Within r2SCAN+rVV10, P4/mmm SrNb4O6(001) on Fm-3m Ca(100) is found to have a work of separation W_sep of 1.55 J/m^2, a shortest nearest-neighbour distance across the interface of 2.33 angstrom and an interfacial contact potential of 0.13 eV.
the AlGaSb2(110)–Eu interface was studied in r²SCAN, where its interfacial energy γ equals -2.46 J/m^2.
1L-ZrNI/1L-MoSi2N4 was studied in HSE06 with r2SCAN's spin-orbit shift, where its calculated band gap of MoSi2N4 equals 2.396 eV and its calculated band gap of ZrNI equals 1.168 eV.
the Si(111)–VGe2 interface was studied in r²SCAN, where its interfacial energy γ equals 0.92 J/m^2.
the Pnma GeSe(001)/P-3m1 Ge2Sb2Te5(0001) interface was studied in r2SCAN+rVV10, where its work of separation W_sep equals 0.26 J/m^2, its shortest nearest-neighbour distance across the interface equals 3.23 angstrom and its interface dipole equals 0.11 eV.
a-Hf0.9La0.1O1.95 on a GaAs substrate was studied in dielectric-dependent PBE0 (remark: a learned potential made the glass; this method failed its lab check), where its calculated band-gap energy of the gate insulator equals 6.077 eV.
Within r2SCAN+rVV10, the Pm-3m FeNi3(110)/P-4m2 InGaAs2(112) [zincblende (110)] interface (remark: this method failed a lab check: work of separation) is found to have a work of separation W_sep of 2.88 J/m^2.
Within r2SCAN+rVV10, P4/mcc TaTe4(100) on Pnnm PtO2(100) (remark: this method failed a lab check: work of separation) is found to have a work of separation W_sep of 1.09 J/m^2.
the P63/mmc SrCuAs(0001)/P63/mmc MoS2(0001) interface was studied in r2SCAN+rVV10, where its work of separation W_sep equals 0.84 J/m^2, its shortest nearest-neighbour distance across the interface equals 2.94 angstrom and its interface dipole equals -2.29 eV.
the Sn(100)–ML MoS2 interface was studied in r2SCAN+rVV10 with HSE06 band edges (remark: this method failed a lab check: a barrier's change between two contacts, against spectra), where its barrier height Φ_Bn equals 0.43 eV and its barrier height Φ_Bp equals 1.648 eV.
Within r2SCAN+rVV10, Cmcm BaPd(010) on C2/c MgGeO3(110) (remark: this method failed a lab check: work of separation) is found to have a work of separation W_sep of 0.76 J/m^2.
the Al0.3125Ga0.6875N–In0.125Al0.875N heterointerface, pseudomorphic on AlN(0001) was studied in HSE06 with spin–orbit coupling (remark: this method failed a lab check: barrier for holes), where its ΔE_v (Al0.3125Ga0.6875N relative to In0.125Al0.875N) equals 0.274 eV.
Sr0.5Pb0.5Hf0.5Ti0.5O3/LaScO3 on KTaO3(001) was studied in a dielectric-dependent hybrid with spin–orbit coupling, where its ΔE_v (Sr0.5Pb0.5Hf0.5Ti0.5O3 relative to LaScO3) equals 0.807 eV, its calculated band gap of Sr0.5Pb0.5Hf0.5Ti0.5O3 equals 3.473 eV and its calculated band gap of LaScO3 equals 6.200 eV.
the Im-3m Nb(110)/P42/mnm CrO2(100) interface was studied in r2SCAN+rVV10, where its work of separation W_sep equals 4.40 J/m^2, its shortest nearest-neighbour distance across the interface equals 2.03 angstrom and its interfacial contact potential equals -1.70 eV.
Ag3Sb on BeTe(110) was studied in r2SCAN with HSE06 band edges (remark: this method failed its lab check), where its barrier height Φ_Bn equals 1.90 eV and its barrier height Φ_Bp equals 0.51 eV.
Within r2SCAN+rVV10, the Ni(111)/PtCoO2(11−20) interface is found to have an equilibrium interface separation d_eq of 1.87 angstrom.
Within r2SCAN+rVV10, the P213 PdGa(100)/P4/nmm TaMoN(001) interface is found to have a work of separation W_sep of 1.59 J/m^2, a shortest nearest-neighbour distance across the interface of 2.23 angstrom and an interfacial contact potential of 1.84 eV.
P-3m1 Ba5Ta4O15(0001) on P42/mnm MnF2(101) was studied in r2SCAN+rVV10 with HSE06 band edges, where its ΔE_v (Ba5Ta4O15 relative to MnF2) equals 0.88 eV and its ΔE_c (Ba5Ta4O15 relative to MnF2) equals 0.41 eV.
the GaN(000-1)–Ba interface was studied in r2SCAN with HSE06 band edges (remark: this method failed its lab check), where its barrier height Φ_Bn equals 1.62 eV and its barrier height Φ_Bp equals 1.53 eV.
crystalline W3Ta on amorphous HfO2 with 2 O/nm² between them was studied in r²SCAN (remark: a learned potential made the glass; this method failed its lab check), where its metal gate effective work function equals 3.938 eV.
the Ge(100)–YPt3 interface was studied in r2SCAN with HSE06 band edges (remark: this method failed its lab check), where its barrier height Φ_Bn equals 0.68 eV and its barrier height Φ_Bp equals -0.03 eV.
R-3m Bi(0001) on P4/nmm LaOF(101) was studied in r2SCAN+rVV10 with HSE06 band edges (remark: this method failed a lab check: a barrier's change between two metals on one substrate), where its barrier height Φ_Bn equals 3.31 eV and its barrier height Φ_Bp equals 3.09 eV.
a film of P4/nbm BaAl2Te4(100) on I4/mmm Bi2O2Se(112) was studied in r2SCAN+rVV10 with HSE06 band edges, where its ΔE_v (BaAl2Te4 relative to Bi2O2Se) equals -0.16 eV.
the diamond(100)–Pt2Ge interface was studied in r2SCAN with HSE06 band edges (remark: this method failed its lab check), where its barrier height Φ_Bn equals 4.56 eV and its barrier height Φ_Bp equals 0.74 eV.
Ag(111) on AlF3(11−20) (rhombohedral trifluoride structure) was studied in r2SCAN+rVV10, where its equilibrium interface separation d_eq equals 2.70 angstrom.
Within r2SCAN+rVV10, I4/mmm TiAl3(001) on Cm B4C(010) is found to have a shortest nearest-neighbour distance across the interface of 1.98 angstrom.
P4/nmm BaHCl(001) on P63/mmc MoSe2(0001) was studied in r2SCAN+rVV10 with HSE06 band edges, where its ΔE_v (BaHCl relative to MoSe2) equals -0.99 eV and its ΔE_c (BaHCl relative to MoSe2) equals 2.04 eV.
a P21/m MoTe2(001)/R-3m B6As(01-12) stack was studied in r2SCAN+rVV10 with HSE06 band edges (remark: this method failed a lab check: a barrier's change between two metals on one substrate), where its barrier height Φ_Bn equals 1.12 eV and its barrier height Φ_Bp equals 2.27 eV.
the Ni(001)/BaWO4(101) interface was studied in r2SCAN+rVV10 (remark: this method failed a lab check: a work of adhesion's change between two substrates), where its work of separation W_sep equals 0.79 J/m^2, its interfacial work of adhesion (bounded above by 2γ of the metal) equals 0.79 J/m^2 and its Young's contact angle equals 137 degrees.
the F-43m InSb(110)/P-4m2 AlInP2(112) [zincblende (110)] interface was studied in r2SCAN+rVV10, where its work of separation W_sep equals 0.72 J/m^2, its shortest nearest-neighbour distance across the interface equals 2.56 angstrom and its interface dipole equals -0.27 eV.
Within r2SCAN with HSE06 band edges, NbO on SiGe(001) (remark: this method failed its lab check) is found to have a barrier height Φ_Bn of 0.70 eV and a barrier height Φ_Bp of 0.34 eV.
I-42d CdSnAs2(100) on I-42d AgAlSe2(101) was studied in r2SCAN+rVV10, where its work of separation W_sep equals 0.55 J/m^2, its shortest nearest-neighbour distance across the interface equals 2.41 angstrom and its interface dipole equals -0.83 eV.